Relaxed structures from a DFT study of interstitial O near the interface of amorphous Al2O3 on amorphous In3GaZn2O8

They can include metastable forms and reference structures, such as a clean host or a free molecule. Learned potentials proposed many of the starting structures, and made any amorphous part.

A periodic cell (Al52Ga10In30O159Zn20, charge -2), relaxed in HSE06:
271
Lattice="11 0 0 0 11 0 0 0 26.1985" pbc="T T T"
In 8.278 3.529 0.316
O 7.498 9.416 0.269
O 0.215 9.997 0.252
O 5.376 7.18 0.378
In 2.619 3.593 0.63
Zn 6.872 0.191 0.737
Zn 3.591 0.254 0.722
O 5.864 3.247 0.98
Ga 5.771 5.337 1.004
In 3.402 7.426 1.064
O 1.264 7.671 1.113
In 9.35 9.035 1.067
O 9.489 4.934 1.219
O 3.858 5.163 1.352
In 0.229 5.902 1.435
Zn 0.017 2.381 1.577
O 9.137 2.178 1.655
O 3.245 9.603 1.765
O 3.325 1.929 1.948
Zn 1.31 9.74 1.916
O 1.121 3.855 2.309
O 5.861 0.108 2.442
O 9.427 7.462 2.417
O 0.851 0.76 2.583
O 8.847 10.432 2.618
In 5.404 2.138 2.658
O 6.53 5.729 2.738
Zn 8.476 5.694 2.654
O 3.901 7.2 3.119
Zn 4.105 5.111 3.355
Ga 10.322 0.045 3.497
Ga 2.346 1.491 3.483
Zn 8.892 2.684 3.478
O 0.577 6.447 3.618
O 0.258 9.399 3.64
In 4.238 9.394 3.579
O 7.168 1.958 3.91
O 4.76 3.463 4.112
O 9.438 4.444 4.06
Ga 10.204 7.698 4.094
In 7.246 10.68 4.123
O 6.11 8.91 4.222
O 3.428 0.241 4.346
In 0.637 4.366 4.313
Zn 2.324 7.036 4.292
O 10.025 1.444 4.606
In 6.431 6.876 4.575
O 2.678 5.205 4.822
O 1.776 2.525 4.913
O 8.537 7.112 5.021
O 2.939 8.615 5.245
Zn 1.2 9.454 5.374
In 6.301 2.866 5.567
O 8.786 10.153 5.618
O 6.843 4.968 5.683
O 10.833 8.07 5.89
Zn 4.322 0.498 6.031
O 6.339 0.494 5.977
In 8.956 4.956 6.055
In 3.084 3.853 6.239
O 0.127 4.823 6.3
O 5.19 6.928 6.29
In 9.136 1.037 6.469
Zn 1.16 1.541 6.535
O 4.514 2.39 6.603
O 8.096 2.926 6.751
In 8.868 8.376 6.815
O 1.178 10.611 6.875
Zn 0.37 6.552 7.056
In 3.893 8.234 7.124
Zn 5.85 5.435 7.313
O 10.595 1.984 7.506
O 9.342 6.387 7.644
O 4.324 10.27 7.601
O 2.12 2.782 7.774
O 1.777 7.733 7.88
O 7.186 8.73 7.982
In 6.442 10.741 7.983
O 4.156 4.692 8.097
Ga 0.928 9.438 8.232
O 8.353 0.546 8.398
In 4.007 2.512 8.708
In 7.776 2.753 8.848
O 10.181 9.133 8.812
O 5.952 1.694 8.937
O 6.814 4.799 8.931
In 0.363 2.974 9.117
O 4.372 8.008 9.222
Zn 8.631 5.569 9.255
O 9.434 3.813 9.712
Zn 2.253 7.496 9.826
O 1.831 9.623 9.843
In 6.549 8.132 9.87
In 3.967 10.075 9.857
O 3.287 1.03 9.986
In 4.8 5.199 10.057
In 9.273 0.068 10.175
O 6.074 10.158 10.171
O 10.892 1.274 10.345
O 1.79 3.754 10.404
O 8.486 7.179 10.41
Ga 10.13 8.047 10.358
O 0.501 6.902 10.642
Zn 1.546 0.419 10.693
O 4.591 3.249 10.718
Zn 5.953 1.63 10.936
O 7.972 1.659 10.893
O 3.188 6.311 11.057
O 5.98 6.512 11.141
O 9.815 9.51 11.53
Ga 2.964 2.814 11.592
In 9.202 2.95 11.908
In 1.395 5.323 11.86
O 3.704 9.533 12.025
Zn 7.837 6.41 12.164
O 2.094 1.347 12.331
In 4.457 7.478 12.309
O 10.838 3.974 12.441
O 7.923 4.538 12.595
O 5.336 1.223 12.701
O 6.197 8.548 12.74
Zn 5.494 10.335 12.825
O 2.899 4.142 12.863
O 10.034 1.42 13.343
Ga 9.9 8.979 13.322
O 8.664 7.601 13.504
Ga 0.856 1.458 13.656
O 0.606 8.396 13.733
In 2.451 9.453 13.688
O 0.848 5.695 13.977
O 3.393 7.528 14.021
Ga 5.892 2.04 14.228
O 5.662 3.881 14.239
Al 10.956 4.221 14.168
Al 7.505 4.216 14.282
O 7.703 2.416 14.449
Zn 3.818 4.449 14.44
In 7.103 8.522 14.617
O 1.342 10.959 14.601
O 6.363 10.486 14.685
O 0.958 2.911 14.773
O 9.418 9.945 14.842
Al 0.73 7.098 14.944
O 9.42 4.513 14.987
In 9.142 1.1 15.246
O 7.254 5.7 15.345
O 3.052 9.386 15.729
O 10.181 7.261 15.841
O 5.244 1.584 15.95
O 4.036 5.782 15.941
Al 8.95 5.969 15.93
Al 3.622 7.64 15.887
O 5.609 7.675 15.948
O 1.904 6.892 16.2
Al 6.155 0.081 16.315
O 3.014 3.558 16.33
Al 9.757 8.965 16.323
Al 1.819 10.527 16.329
Al 5.757 5.852 16.414
Al 1.232 2.68 16.566
O 8.061 8.475 16.623
O 10.384 2.107 16.688
O 7.835 0.421 16.805
Al 2.367 5.236 16.759
O 2.042 1.164 16.896
Al 4.525 2.859 17.012
O 0.649 4.373 17.037
O 0.268 9.706 16.979
O 5.728 4.176 17.234
Al 9.761 3.601 17.421
O 5.485 9.848 17.354
O 8.869 5.169 17.495
Al 6.505 8.282 17.497
O 8.036 2.894 17.82
O 3.847 7.784 17.884
O 6.608 6.403 17.97
Al 7.262 4.465 18.122
O 2.553 10.264 18.183
Al 4.081 9.458 18.35
Al 7.883 1.249 18.376
O 4.17 2.021 18.492
O 2.533 5.385 18.506
Al 0.846 9.648 18.744
Al 2.489 1.143 18.776
O 1.413 2.643 18.772
Al 1.081 4.437 19.111
Al 2.789 7.023 19.082
O 6.432 0.637 19.156
O 10.184 3.536 19.187
O 1.357 8.023 19.25
O 6.775 8.555 19.23
O 9.307 0.923 19.379
O 10.988 5.803 19.441
O 10.175 9.14 19.353
O 0.788 0.29 19.534
Al 10.872 1.893 19.534
Al 7.182 6.856 19.702
O 7.525 4.731 19.861
Al 10.644 7.473 19.948
Al 5.021 1.515 20.018
Al 9.403 5.075 19.986
O 8.893 6.851 20.036
O 4.474 9.586 20.056
Al 6.272 9.97 20.308
Al 9.455 10.412 20.302
O 3.29 0.918 20.46
O 3.518 6.803 20.675
O 1.764 4.396 20.899
O 6.012 6.359 20.919
O 5.929 2.835 20.954
O 7.925 10.184 21.035
O 0.396 1.998 21.248
Al 6.163 4.619 21.344
O 5.58 0.376 21.419
O 1.913 9.87 21.509
Al 3.674 10.424 21.535
Al 0.931 0.329 21.611
O 9.819 4.662 21.647
Al 2.926 5.49 21.67
O 0.087 7.46 21.67
Al 4.927 7.475 21.812
O 10.352 10.554 21.796
O 6.104 8.81 21.927
Al 1.361 3.147 22.085
O 4.381 4.576 22.119
Al 6.526 1.684 22.242
Al 1.64 8.231 22.376
Al 0.086 5.775 22.549
O 3.529 8.509 22.562
Al 7.496 9.551 22.625
O 8.149 2.297 22.704
O 1.871 6.368 22.802
O 2.808 2.561 22.864
O 7.154 4.82 22.889
Al 8.818 4.157 23.039
O 3.842 0.014 23.305
O 0.632 4.095 23.342
O 8.915 8.828 23.378
Al 10.299 9.922 23.408
O 1.08 0.708 23.452
Al 4.225 3.426 23.505
O 7.099 0.038 23.581
O 5.471 2.046 23.643
O 5.017 6.766 23.564
O 9.736 5.867 23.757
O 0.694 8.913 23.863
Al 2.724 1.173 24.079
Al 8.459 1.399 24.218
Al 4.035 8.113 24.197
Al 5.36 10.994 24.221
Al 6.314 5.648 24.311
Al 9.069 7.328 24.38
O 9.802 0.252 24.539
O 9.384 3.345 24.611
O 7.339 7.228 24.619
O 5.199 4.285 24.73
O 5.289 9.252 24.772
Al 0.117 3.744 24.965
O 3.546 2.589 25.212
Al 0.519 0.504 25.282
O 2.71 8.005 25.319
Al 5.519 2.537 25.499
O 2.264 0.28 25.57
O 7.403 1.825 25.589
Al 0.903 8.399 25.604
O 10.14 7.749 25.719
Al 6.436 8.274 25.7
O 5.208 0.694 25.878
O 0.487 2.221 25.852
O 1.087 4.822 25.983
O 7.134 5.173 25.956

A periodic cell (Al52Ga10In30O159Zn20, charge +2), relaxed in HSE06:
271
Lattice="11 0 0 0 11 0 0 0 26.1985" pbc="T T T"
O 0.707 10.191 0.011
O 7.432 9.423 0.261
In 8.238 3.517 0.387
O 5.45 7.084 0.565
Zn 7.083 0.297 0.811
Ga 5.69 5.238 1.049
O 9.135 5.197 0.993
Zn 4.051 0.252 1.086
O 6.051 3.205 1.132
In 2.426 3.734 1.102
In 3.392 7.442 1.078
O 1.236 7.739 1.1
In 9.17 8.938 1.206
In 10.998 6.054 1.433
O 3.837 5.17 1.476
Zn 10.927 2.086 1.652
O 9.033 2.153 1.683
O 3.281 9.615 1.771
Zn 1.308 9.788 1.913
O 3.291 1.952 2.091
O 5.803 0.234 2.299
O 0.835 3.684 2.401
O 9.393 7.355 2.456
O 8.796 10.448 2.584
O 0.802 0.617 2.693
In 5.38 2.225 2.813
Zn 8.401 5.581 2.781
O 6.463 5.652 2.765
O 3.796 7.203 3.138
Zn 8.85 2.624 3.54
Zn 4.2 5.23 3.514
Ga 2.288 1.379 3.582
O 0.514 6.354 3.571
O 0.202 9.282 3.643
In 4.139 9.273 3.684
Ga 10.187 10.862 3.76
O 7.124 1.898 3.998
O 9.369 4.415 4.063
O 6.104 8.894 4.099
Ga 10.199 7.616 4.157
In 7.172 10.676 4.17
O 4.774 3.548 4.251
Zn 2.221 6.973 4.329
O 3.467 0.175 4.374
In 0.592 4.284 4.379
O 10.021 1.459 4.616
In 6.481 6.895 4.636
O 2.615 5.156 4.822
O 1.78 2.468 4.968
O 8.543 7.133 5.047
O 2.877 8.536 5.288
Zn 1.164 9.399 5.409
O 8.938 10.169 5.45
In 6.306 2.856 5.68
O 6.877 4.969 5.704
O 10.855 7.988 5.919
O 6.367 0.401 6.025
Zn 4.331 0.426 6.09
In 8.953 4.905 6.126
In 3.113 3.822 6.245
O 5.149 6.892 6.236
O 0.086 4.792 6.316
In 9.163 1.029 6.511
Zn 1.19 1.514 6.624
O 4.513 2.313 6.619
O 8.099 2.903 6.791
In 8.937 8.364 6.879
O 1.123 10.581 6.879
Zn 0.373 6.49 7.143
In 3.869 8.156 7.168
Zn 5.858 5.445 7.324
O 10.597 2.032 7.508
O 4.324 10.188 7.612
O 9.356 6.352 7.676
O 2.13 2.788 7.803
O 1.784 7.684 7.908
O 7.2 8.692 7.935
In 6.45 10.702 8.043
O 4.17 4.673 8.059
Ga 0.936 9.402 8.247
O 8.382 0.496 8.409
In 4.012 2.485 8.718
O 10.182 9.053 8.758
O 5.967 1.675 8.939
In 7.773 2.752 8.893
O 6.813 4.795 8.929
In 0.354 2.978 9.147
O 4.418 7.925 9.222
Zn 8.626 5.553 9.291
O 9.423 3.805 9.759
O 1.836 9.581 9.848
O 3.319 0.969 9.948
Zn 2.207 7.479 9.87
In 6.562 8.078 9.851
In 3.977 10.015 9.855
In 4.757 5.218 10.039
In 9.255 0.102 10.24
O 6.093 10.103 10.163
O 10.914 1.249 10.326
Ga 10.108 8.034 10.347
O 1.756 3.777 10.428
O 8.469 7.169 10.418
Zn 1.577 0.412 10.655
O 4.565 3.254 10.701
O 0.465 6.886 10.667
Zn 5.92 1.649 10.932
O 7.954 1.683 10.914
O 3.166 6.312 11.072
O 5.976 6.47 11.157
O 9.819 9.503 11.509
Ga 2.947 2.848 11.592
In 9.174 2.986 11.943
In 1.36 5.336 11.891
O 3.723 9.512 12.006
Zn 7.821 6.426 12.184
O 2.114 1.353 12.293
In 4.468 7.458 12.306
O 10.789 4.025 12.507
O 5.33 1.207 12.683
O 7.961 4.58 12.703
O 6.216 8.532 12.72
Zn 5.508 10.318 12.765
O 2.88 4.164 12.858
O 10.033 1.415 13.297
Ga 9.927 8.97 13.297
O 8.697 7.593 13.515
Ga 0.853 1.464 13.585
In 2.464 9.463 13.657
O 0.624 8.402 13.75
O 0.876 5.691 14.046
O 3.39 7.548 14.013
Ga 5.909 1.995 14.204
Al 10.965 4.234 14.23
O 5.638 3.844 14.265
Al 7.416 4.202 14.32
Zn 3.82 4.454 14.405
O 7.715 2.424 14.451
In 7.143 8.563 14.57
O 1.354 10.979 14.556
O 0.973 2.891 14.735
O 6.366 10.509 14.656
O 9.422 9.956 14.801
Al 0.749 7.117 14.972
In 9.176 1.101 15.206
O 9.55 4.447 15.294
O 7.298 5.662 15.407
O 3.062 9.409 15.733
Al 3.637 7.657 15.843
O 5.277 1.597 15.947
O 4.061 5.797 15.903
O 10.208 7.285 15.881
O 5.633 7.709 15.917
Al 8.971 6.008 16.022
O 1.927 6.906 16.235
Al 6.175 0.097 16.282
O 3.043 3.551 16.272
Al 9.767 9 16.284
Al 1.817 10.557 16.259
Al 5.767 5.897 16.414
Al 1.255 2.658 16.489
O 8.081 8.492 16.584
O 10.428 2.071 16.687
Al 2.41 5.219 16.691
O 7.861 0.411 16.774
O 2.086 1.171 16.878
O 0.27 9.774 16.935
Al 4.569 2.903 16.952
O 0.705 4.336 17.034
Al 9.794 3.658 17.248
O 5.734 4.233 17.256
Al 6.53 8.343 17.432
O 5.49 9.899 17.37
O 8.899 5.245 17.631
O 8.064 2.935 17.721
O 3.857 7.792 17.828
O 6.632 6.486 17.959
Al 7.284 4.481 18.1
O 2.561 10.3 18.221
Al 7.958 1.294 18.291
Al 4.06 9.45 18.282
O 2.563 5.346 18.444
O 4.222 2.075 18.452
Al 2.557 1.175 18.696
Al 0.809 9.683 18.673
O 1.46 2.614 18.834
Al 2.677 7.024 18.887
Al 1.086 4.426 19.013
O 6.51 0.698 19.144
O 10.216 3.551 19.107
O 1.304 8.062 19.142
O 6.892 8.687 19.165
O 10.134 9.155 19.3
O 9.32 0.963 19.364
O 0.039 5.824 19.397
Al 10.883 1.92 19.498
O 0.744 0.255 19.59
Al 7.249 6.997 19.604
Al 5.077 1.512 19.915
O 7.484 4.667 19.872
Al 9.449 5.075 19.873
Al 10.652 7.492 19.88
O 8.913 6.833 20.02
O 4.534 9.409 20.069
Al 6.392 10.064 20.232
Al 9.496 10.447 20.27
O 3.383 0.869 20.361
O 3.403 6.907 20.492
O 5.986 6.551 20.75
O 1.774 4.457 20.881
O 5.732 2.827 21.113
O 7.971 10.286 21.066
Al 6.226 4.846 21.197
Al 4.806 7.843 21.207
O 5.577 0.379 21.344
O 0.38 1.988 21.266
Al 0.922 0.289 21.489
Al 3.769 10.45 21.453
O 9.875 4.692 21.599
Al 2.91 5.628 21.572
O 0.117 7.495 21.603
O 2.025 9.91 21.553
O 10.39 10.49 21.793
O 4.442 4.786 21.895
O 6.127 8.84 21.893
Al 1.323 3.209 22.015
Al 1.657 8.243 22.339
Al 6.58 1.531 22.368
Al 4.482 3.151 22.401
Al 0.114 5.832 22.496
O 3.604 8.39 22.515
O 2.892 2.496 22.564
Al 7.485 9.584 22.601
O 8.157 2.321 22.684
O 7.178 4.914 22.77
O 1.883 6.406 22.779
Al 8.842 4.205 22.95
O 3.995 10.96 23.266
O 0.709 4.077 23.384
O 8.84 8.833 23.441
Al 10.279 9.877 23.403
O 6.952 0.054 23.522
O 1.172 0.666 23.459
O 5.473 2.384 23.644
Al 2.817 1.123 23.702
O 9.802 5.927 23.751
O 0.681 8.864 23.816
O 4.927 6.454 23.954
Al 4.049 7.896 24.14
Al 8.695 1.645 24.238
Al 6.426 5.72 24.184
Al 9.136 7.36 24.45
Al 5.383 10.744 24.352
O 9.842 0.303 24.46
O 9.385 3.401 24.558
O 5.301 9.052 24.79
O 7.462 7.022 24.886
Al 0.135 3.795 25.008
O 2.864 2.38 25.139
Al 0.528 0.627 25.177
O 2.752 8.023 25.308
O 7.504 1.819 25.549
Al 5.753 2.567 25.507
O 6.391 4.493 25.457
O 2.623 0.979 25.58
Al 0.988 8.493 25.589
O 5.267 0.743 25.797
O 3.885 3.052 25.781
O 10.14 7.954 25.788
Al 6.429 8.153 25.808
O 0.331 2.226 25.88
O 0.978 4.849 26.149
